Formula, Space group, System, Theory, Remark, Result
Mo3Si, Pm-3n, "Cu in solid solution, rich limits from the elemental reference phases or the onset of spontaneous vacancy formation, neglecting secondary compound phases", r²SCAN, this method missed its lab check; this route is in doubt, "equilibrium activation energy Q for diffusion via Mo vacancies in the Mo-rich limit, measured from its lowest-energy site 5.76 eV; equilibrium activation energy for diffusion by the Mo vacancy mechanism, relative to its most stable site (Si-rich limit) 3.55 eV"
Mo2C, Pbcn, "Cd in solid solution, rich limits from the elemental reference phases or the onset of spontaneous vacancy formation, neglecting secondary compound phases", r²SCAN, this method missed its lab check, "equilibrium activation energy Q for diffusion via Mo vacancies in the Mo-rich limit, measured from its lowest-energy site 5.05 eV; equilibrium activation energy for diffusion by the Mo vacancy mechanism, relative to its most stable site (C-rich limit) 4.79 eV"
MoC, P-6m2, "Os in solid solution, rich limits from the elemental reference phases or the onset of spontaneous vacancy formation, neglecting secondary compound phases", RPBE on r²SCAN geometries, the same calculation in r2SCAN missed its lab check, "equilibrium activation energy Q for diffusion via Mo vacancies in the Mo-rich limit, measured from its lowest-energy site 8.59 eV; equilibrium activation energy for diffusion by the Mo vacancy mechanism, relative to its most stable site (C-rich limit) 8.23 eV"